formula  system  theory  remark  Bader partial charge on the reacting Ru atom in the transition-state structure [e]  Bader partial charge on the reacting C atom in the transition-state structure [e]  Bader partial charge on the reacting H atom in the transition-state structure [e]
clean Ru(0001)  reaction HfCp(OMe)3 → C8H13HfO3* + H* (by C-H scission; HfCp(OMe)3 = (cyclopentadienyl)trimethoxohafnium) at a full inhibitor layer of (dimethylamino)trimethylsilane (bound by SiMe3(NMe2) → SiC5H14N* + ½ H2; 1.9 per nm²), 1.57 nm² cell  r2SCAN+rVV10  the inhibitors move aside, over an unknown barrier  0.02  0.47  -0.02